DFT results

## Cd₂MgTe₃ (Imm2)
HSE06 hybrid DFT results
volume: 34.8 Å³/atom

## BeSrI₄ (P2₁/c)
r2SCAN+rVV10 results
bulk modulus: 17 GPa